Calculated properties

r2SCAN0 gives A15 Cr3Ir a spin moment of Cr of 3.30 μB.
rVV10 gives D022 VNi3 a magnetic moment of 0.0 μB per atom.